Simulation summary

At the MACE-MPA-0 (machine-learned potential) level, dimagnesium iron hexahydride (Fm3̄m) ([110]–[001] shear strain: +4.5%) shows a lowest zone-center optical phonon frequency (negative if imaginary) of 168.9 cm⁻¹.
At the PET-MAD-S 1.6 (machine-learned potential) level, Rb2Pb3Te5 (C2/m) shows a lowest zone-center optical phonon frequency (negative if imaginary) of 24.38 cm⁻¹.
According to PET-OMAD-S (machine-learned potential), ordered GeSe₀.₂₅Te₀.₇₅ (Cm) has a lowest zone-center optical phonon frequency (negative if imaginary) of 56.42 cm⁻¹.
According to rVV10, C₁₄N₂H₆SeS (P1) (1.5 GPa) has a lowest zone-center optical phonon frequency (negative if imaginary) of 55.81 cm⁻¹.
According to PET-OMAD-S+D3(BJ) (machine-learned potential), ordered Mg₀.₆Cd₀.₄S₀.₄Te₀.₆ (Cm) has a lowest zone-center optical phonon frequency (negative if imaginary) of 30.09 cm⁻¹.
According to MACE-MPA-0 (machine-learned potential), Cu2ScInS4 (P2221) has a lowest zone-center optical phonon frequency (negative if imaginary) of 38.61 cm⁻¹.
At the PET-OMat-S (machine-learned potential) level, ordered Sr₀.₈Ca₀.₂S (I4/mmm) shows a lowest zone-center optical phonon frequency (negative if imaginary) of 53.97 cm⁻¹.
According to PET-OMat-S (machine-learned potential), ordered Mg₀.₂₅Zn₀.₇₅Se₀.₅Te₀.₅ (P3m1) has a lowest zone-center optical phonon frequency (negative if imaginary) of 29.09 cm⁻¹.
At the PET-OMAD-S (machine-learned potential) level, TaTcIrGa (P42/mmc) shows a lowest zone-center optical phonon frequency (negative if imaginary) of 86.74 cm⁻¹.
At the PET-OMat-S (machine-learned potential) level, Hf₂IrSi₂ (P4/mbm) shows a lowest zone-center optical phonon frequency (negative if imaginary) of 77.68 cm⁻¹.
At the GGA-PBEsol level, InSbTe₂ (P4/mmm) shows a lowest zone-center optical phonon frequency (negative if imaginary) of 32.42 cm⁻¹.
At the PET-OMat-S (machine-learned potential) level, Cr₂AlN (P6₃/mmc) shows a lowest zone-center optical phonon frequency (negative if imaginary) of 80.03 cm⁻¹.
According to PET-OMat-S (machine-learned potential), TaAuGa₂ (P4/mmm) has a lowest zone-center optical phonon frequency (negative if imaginary) of 64.42 cm⁻¹.
According to vdW-DF3-opt2, Pb2Ti2O5 (P4/mmm) has a lowest zone-center optical phonon frequency (negative if imaginary) of -157.2 cm⁻¹.
At the r²SCAN+D3(BJ) level, monoclinic lanthanum dititanate shows a lowest zone-center optical phonon frequency (negative if imaginary) of 37.41 cm⁻¹, an orientationally averaged electronic relative permittivity ε_r,∞ of 5.197 and an isotropically averaged refractive index n(λ → ∞) of 2.280.
According to r²SCAN, Cu4P2O9 (Pnma) (on the lattice of Ni4P2O9) has a lowest zone-center optical phonon frequency (negative if imaginary) of 42.33 cm⁻¹.
According to GGA-PBEsol, Ni₃Tl₂SeS (R3m) has a lowest zone-center optical phonon frequency (negative if imaginary) of 61.81 cm⁻¹.
According to PET-OMat-S (machine-learned potential), PdAuIn4 (P4/mmm) has a lowest zone-center optical phonon frequency (negative if imaginary) of 69.98 cm⁻¹.
At the MACE-MPA-0 (machine-learned potential) level, Sn₄GePb₃ (P3m1) shows a lowest zone-center optical phonon frequency (negative if imaginary) of 18.00 cm⁻¹.
At the MACE-MPA-0 (machine-learned potential) level, Mn6Al2O (P-3m1) shows a lowest zone-center optical phonon frequency (negative if imaginary) of 68.17 cm⁻¹.
At the GGA-PBEsol level, CmCl₃ (P6₃/m) shows a lowest zone-center optical phonon frequency (negative if imaginary) of 65.00 cm⁻¹.
According to SG4, SrLaN (P4/nmm) has a lowest zone-center optical phonon frequency (negative if imaginary) of 22.85 cm⁻¹.
According to PET-OMAD-S (machine-learned potential), ordered PbZnSe₀.₅Te₀.₇₅S₀.₇₅ (Pm) has a lowest zone-center optical phonon frequency (negative if imaginary) of -44.49 cm⁻¹.
At the MACE-MPA-0 (machine-learned potential) level, ScNiCr₂O₆ (R3) (remark: not the ground state) shows a lowest zone-center optical phonon frequency (negative if imaginary) of 192.6 cm⁻¹.
According to PET-OMat-S (machine-learned potential), Mg₂MnSe₃ (Imm2) has a lowest zone-center optical phonon frequency (negative if imaginary) of 58.83 cm⁻¹.
According to r²SCAN+D3(BJ), C₅H₅Br₂N (Pca2₁) (1.5 GPa) has a lowest zone-center optical phonon frequency (negative if imaginary) of 18.88 cm⁻¹.
According to GGA-PBEsol, ordered In₀.₅Al₀.₅P₀.₅Sb₀.₅ (Pmc2₁) has a lowest zone-center optical phonon frequency (negative if imaginary) of 33.28 cm⁻¹.
At the GGA-PBEsol level, MnFeAu₄Ga₂ (P4/mmm) shows a lowest zone-center optical phonon frequency (negative if imaginary) of -28.58 cm⁻¹.
At the PET-OMat-S (machine-learned potential) level, YAgCuPb (F4̄3m) shows a lowest zone-center optical phonon frequency (negative if imaginary) of 90.18 cm⁻¹.
At the GGA-PBEsol level, Zr₅Ga₂C₃ (R3̄m) shows a lowest zone-center optical phonon frequency (negative if imaginary) of 60.66 cm⁻¹.
According to PET-OMAD-S (machine-learned potential), InGeP (P3m1) has a lowest zone-center optical phonon frequency (negative if imaginary) of 88.00 cm⁻¹.
At the MEAM (force field) level, Mn₂Fe₃Co₂ (Cm) (remark: doubtful: this method may have relaxed the cell to another structure than the given one) shows a lowest zone-center optical phonon frequency (negative if imaginary) of 37.78 cm⁻¹.